formula, space group, system, measured, theory, result
B2NP, P-6m2, -, -, rev-vdW-DF2, a-axis length 2.920 Å; unit-cell parameter c 6.647 Å; density 2.254 g/cm3; nearest-neighbor distance averaged over all atoms 1.686 Å
BiSb, P2/c, +1% biaxial strain in the (001) plane, "unstrained BiSb (R-3m): density 8.392 g/cm³ (284.15 K, specific gravity of Bi-Sb alloy)", GGA-PBEsol, a-axis length 4.596 Å; unit cell dimension b 8.958 Å; unit-cell parameter c 7.673 Å; density 8.326 g/cm3; nearest-neighbor distance averaged over all atoms 2.971 Å; minimum first-shell coordination distance d_min of Sb 2.933 Å
hexagonal Pt2Si, -, +1.2% uniaxial strain along [0001], "unstrained Pt2Si (C22, P-62m): a = 6.525, c = 3.603 Å; unstrained Pt2Si (β, Fe2P type, P-62m): density 16.271 g/cm³ (X-ray density)", r²SCAN, a-axis length 6.451 Å; unit-cell parameter c 3.658 Å; density 15.80 g/cm3; nearest-neighbor distance averaged over all atoms 2.407 Å; minimum first-shell coordination distance d_min of Pt 2.361 Å; longest Pt bond length in the first coordination shell 2.870 Å
BiSb7Te12, R3m, +2% biaxial strain in the (0001) plane, -, PBE+D3(BJ), a-axis length 8.747 Å; unit-cell parameter c 29.22 Å; density 6.671 g/cm3; nearest-neighbor distance averaged over all atoms 3.049 Å; minimum first-shell coordination distance d_min of Bi 3.101 Å; longest Bi bond length in the first coordination shell 3.205 Å
ZrTiSi2, P21/m, +0.5% biaxial strain in the (010) plane, -, GGA-PBE, a-axis length 5.209 Å; unit cell dimension b 3.709 Å; unit-cell parameter c 6.845 Å; density 4.904 g/cm3; nearest-neighbor distance averaged over all atoms 2.553 Å; minimum first-shell coordination distance d_min of Si 2.429 Å
CdZn3O4, Pm, -, -, GGA-PBEsol, a-axis length 5.370 Å; unit cell dimension b 3.300 Å; unit-cell parameter c 5.803 Å; density 6.017 g/cm3; nearest-neighbor distance averaged over all atoms 1.991 Å; lattice angle β of the conventional cell 90.47 degrees
In2GaSeS3, P3m1, at 1.5 GPa, -, PBE+D3(BJ), a-axis length 3.903 Å; unit-cell parameter c 12.59 Å; density 4.745 g/cm3; nearest-neighbor distance averaged over all atoms 2.468 Å; minimum first-shell coordination distance d_min of In 2.514 Å; longest In bond length in the first coordination shell 2.772 Å
SnSb2O4, R-3m, at 2 GPa, -, PBE+D3(BJ), a-axis length 3.524 Å; unit-cell parameter c 30.03 Å; density 6.575 g/cm3; nearest-neighbor distance averaged over all atoms 2.326 Å; minimum first-shell coordination distance d_min of O 2.210 Å; longest O bond length in the first coordination shell 2.577 Å